## intermetallic ReFe2Ni (space group P4/mmm), at a pressure of 2.5 GPa
PBEsol results
remark: doubtful: it relaxed to a cell whose proportions differ from the given one's by over 8%
density of states within about 0.2 eV of the Fermi level: 0.996 states/eV per atom
mean Fermi velocity: 2.642 10⁵ m/s
spin polarisation near the Fermi level: 15.53 %
largest spin moment on one atom: 0.612 μB

## intermetallic HfNi6Al (space group P-6m2), keeping the HfNi6Sn lattice
r²SCAN+rVV10 results
density of states within about 0.2 eV of the Fermi level: 0.996 states/eV per atom